DFT results

| formula | space group | case | method | remark | highest optical phonon frequency at Γ [cm⁻¹] |
|---|---|---|---|---|---|
| TiSe2 | - | nanosheet, under an in-plane biaxial strain of -3% | PET-MAD-S 1.6 (machine-learned potential) | without LO-TO splitting | 333 |
| ordered In0.5Al0.5As0.5Sb0.5 | No. 156 | - | LDA | without LO-TO splitting | 306 |